With DFT-LDA, we obtain for La1 Mg3 Zr2 (P4/mmm, no. 123) (remark: doubtful: it includes the strain energy of another functional's geometry) an enthalpy of formation of 0.08 eV atom⁻¹.
With MS0, we obtain for cuprous phosphate (Cu3PO4) (P-43m, no. 215) an enthalpy of formation of -1.09 eV atom⁻¹.
Calculations on Au2 Cr1 (Pnma, no. 62) with TM (remark: not the ground state; doubtful: it includes the strain energy of another functional's geometry) yield an enthalpy of formation of 0.17 eV atom⁻¹.
With HSE06 hybrid DFT, we obtain for Al3 Cr4 Nb1 (P4/mmm, no. 123) an enthalpy of formation of -0.01 eV atom⁻¹.
With DFT (PBEsol), we obtain for Ga1 O3 Sc1 (R-3, no. 148) an enthalpy of formation of -2.70 eV atom⁻¹.
Calculations on Co2 Ni5 Pt4 (Cm, no. 8) with DFT (PBEsol) yield an enthalpy of formation of -0.05 eV atom⁻¹.
With rVV10, we obtain for carbon dioxide (CO2) (C2/m, no. 12) (remark: doubtful: it includes the strain energy of another functional's geometry) an enthalpy of formation of -0.78 eV atom⁻¹.
Calculations on Ca1 Mo1 S4 (I41/a, no. 88) with HSE06 hybrid DFT yield an enthalpy of formation of -0.88 eV atom⁻¹.
With HSE06 hybrid DFT, we obtain for gallium bismide (GaBi) (P2/m, no. 10) (remark: doubtful: it includes the strain energy of another functional's geometry) an enthalpy of formation of 0.13 eV atom⁻¹.
With PET-MAD-S 1.6 (machine-learned potential), we obtain for Be1 Se2 (Pnnm, no. 58) an enthalpy of formation of -0.33 eV atom⁻¹.
With DFT-LDA, we obtain for F3 N1 S1 (Pnma, no. 62) (remark: doubtful: it includes the strain energy of another functional's geometry) an enthalpy of formation of -1.04 eV atom⁻¹.
With r2SCAN meta-GGA, we obtain for Ge2 Pb1 Se1 Te2 (Cm, no. 8) an enthalpy of formation of -0.23 eV atom⁻¹.